Computed values

Q: What does rev-vdW-DF2//r2SCAN+rVV10 give for the reaction O-H* + HfCp2Cl2 → O-Hf(C5H5)2Cl* + HCl (HfCp2Cl2 = dichlorobis(cyclopentadienyl)hafnium) on amorphous SiO2 with 4.1 OH/nm² (lateral cell area: 1.45 nm²) (remark: r2SCAN+rVV10 missed its lab check on barriers; a lower path may exist; one patch of a glass that a learned potential made; the adsorbed and transition states count from slightly different forms of the surface; the slab has a lower form)?
A: The reaction barrier from the adsorbed state is 0.93 eV.

Q: What does r2SCAN+rVV10 give for the reaction Si3H8(g) + H* → Si2H5* + SiH4(g) (exchange with a surface group; the molecule's Si atom gives one of its own H atoms to the leaving group, and takes the surface's) at a surface Si atom on H-terminated Si(001)-(2×1) (2.36 nm² slab cell) (remark: not checked against measurements)?
A: The energy barrier measured from the adsorbed state is 1.69 eV, the relative energy of the transition state (zero = separated reactants) is 1.27 eV, the reverse barrier from the adsorbed products is 1.79 eV and the energetic span of the reaction path, desorption included (largest rise from any state to a later one) is 1.69 eV.